Computed values

HfWO4 (No. 65) by r2SCAN+U -> largest sphere-integrated spin magnetisation 0.95 Bohr magnetons
Mn5Si4O14 (No. 2) by r2SCAN+U -> largest sphere-integrated spin magnetisation 4.13 Bohr magnetons